Computed values

Ti₃In₃Al₂ (P6̄2m)
functional: r²SCAN
field gradient Vzz (Ti): -5.95 ×10²¹ V/m²
field gradient's asymmetry (Ti): 0.31
quadrupole coupling size (Ti): 35.5 MHz
highest NQR line (Ti): 7.53 MHz
field gradient Vzz (In): -7.93 ×10²¹ V/m²
field gradient's asymmetry (In): 0.20

NaTlW₂O₈ (P2/c)
functional: r2SCAN shifted to the HSE06 gap
refractive index at 589 nm (along b): 2.18
refractive index at 589 nm (at 3° from c): 2.23
refractive index at 589 nm (nearly perpendicular to the bc plane): 2.29

Tl₃IF₂ (P2₁/m)
functional: r2SCAN+rVV10
distance to the next valence band: 0.00 eV

SrCa3Mg3 (Cmmm)
functional: r²SCAN
field gradient Vzz (Sr): -2.32 ×10²¹ V/m²
field gradient's asymmetry (Sr): 0.82
quadrupole coupling size (Sr): 17.1 MHz
highest NQR line (Sr): 2.69 MHz

BaYNiTe3 (C2/m)
functional: HSE
computed band gap: 0.7 eV

Ba₄Si₃Br₂ (P2₁/c)
functional: HSE
computed least direct gap: 0.74 eV
computed band gap with spin-orbit coupling: 0.70 eV

Rb₅NaO₂Se (P4/mmm)
functional: r2SCAN+rVV10
energy above hull: 59 meV/atom
cohesive energy: 2.69 eV/atom
density: 3.13 g/cm³

TlSc₂F₇ (Cmmm)
functional: r²SCAN
mean Bader charge (Tl): 0.92 e
mean Bader charge (Sc): 2.27 e
mean Bader charge (F): -0.78 e

Mg4RhGe (C2/c)
functional: r²SCAN
interband ε2 (0.5 eV): 51
interband ε2 (0.75 eV): 28
interband ε2 (1 eV): 28
interband ε2 (1.25 eV): 30
interband ε2 (1.5 eV): 26
interband ε2 (2 eV): 22

La₂MgTiO₆ (R3̄)
functional: r²SCAN
field gradient Vzz (La): 11.1 ×10²¹ V/m²
field gradient's asymmetry (La): 0.00
quadrupole coupling size (La): 55.3 MHz
highest NQR line (La): 11.9 MHz
field gradient Vzz (Mg): 0.37 ×10²¹ V/m²
field gradient's asymmetry (Mg): 0.00

CaSiTeO₆ (P3̄1c)
functional: r²SCAN
electron density of states mass: 0.63 m_e
effective density of conduction states at 300 K: 1.3e+19 per cm³
distance to the next conduction band: 0.29 eV
hole mass: 6.7 m_e
hole density of states mass: 14 m_e
effective density of valence states at 300 K: 1.3e+21 per cm³

KCrP2Se7 (C2)
functional: r2SCAN+rVV10
nearest neighbours (P–Se): 2.18 Å
nearest neighbours (Cr–Se): 2.53 Å
nearest neighbours (K–Se): 3.44 Å